DFT results

Task: estimate the the RPA on two polymorphs result for VNbO₅ [Pnma].
Answer: RPA correction to ΔE relative to the starting polymorph 0.0 meV/atom and RPA energy relative to the starting structure 0.0 meV/atom

Q: What does the RPA on two polymorphs give for alpha-AlPO₄?
A: The RPA correction to ΔE relative to the starting polymorph is 0.0 meV/atom, the RPA energy relative to the starting structure is 0.0 meV/atom and the additional stabilization from the RPA relative to the starting structure is 0.0 meV/atom.